Computed values

At the LAK ΔSCF on r²SCAN geometries level, an In atom (neighbours O at 2.02, 2.07, 2.12, 2.13 and 2.64 Å; nearest metal Zn at 3.03 Å; 2.85 Å from the defect) at interstitial H (charge +1; as a hydroxyl; nearest metals Ga at 2.3 Å, Ga at 2.3 Å, Zn at 2.5 Å, In at 2.9 Å and In at 3.0 Å) in low-density amorphous structure of InGaZnO₄ at 5.53 grams per cubic centimetre (remark: not checked against measurements; a learned potential made the glass; includes a lasting rearrangement of the glass; without the cell's charged background, about 0.2 eV higher per unit of positive charge) shows an EB(In 3d) − ⟨EB(In 3d, defect-free film)⟩ of 0.03 eV.